Calculated properties

Cu3Au5In [Cm] by PBEsol => enthalpy of formation -0.07 eV/atom
ZrTi3C2Se2 [P3m1], neutral Se antisite on the Ti site (Se_Ti) (site 1 of 3), pure-element reservoirs, 32-atom supercell by r2SCAN+D3(BJ) => formation energy 6.11 eV